Computed values

amorphous Si3N4 with 4.3 NH2 and 4.3 NH per nm², etch step (*N)SiF3 + HF(g) + HF(g) → *NH + HF(g) + SiF4(g) (HF breaking the last Si-N back bond, with a second HF as the proton's relay; once the site has reacted with 2 HF), at the Si that starts bonded to F at 1.57, F at 1.58, F at 1.59 and N at 1.68 Å, whose 1.68 Å bond breaks, 1.16 nm² cell by r2SCAN+rVV10 (remark: not checked against measurements; a better way to the gas may need less; its edge-sharing tetrahedra may be unusually reactive; one patch of a glass that a learned potential made; one site of one small amorphous model; the by-product is still bonded; the reference surface relaxed to a lower form; the surface is metastable, as it has a lower form) -> energy required to desorb both gaseous products 0.82 eV
hydroxylated wurtzite ZnO(0001) with 5.6 bridging OH per nm², etch step *Zn + *OH + HF(g) + NH3(g) → *Zn-F + H2O(g) + NH3(g) (HF turning OH into H2O, with NH3 as the proton's relay), simulation cell of 1.08 nm² by RPBE//r2SCAN+rVV10 (remark: not checked against measurements; a better way to the gas may need less; the polar slab has an unscreened field) -> energy required to desorb both gaseous products 1.05 eV
GaN(0001) with 75% of the surface Ga atoms terminated by NH₂ and 25% by NH₃, etch step *Ga + *NH2 + HF(g) + HF(g) → *Ga-F + HF(g) + NH3(g) (HF turning NH2 into NH3, with a second HF as the proton's relay), surface area of 1.05 nm² per cell by ωB97M-V//r2SCAN+rVV10 (remark: not checked against measurements; includes a rearrangement after desorption; the polar slab has an unscreened field) -> E_des of both gaseous products -0.75 eV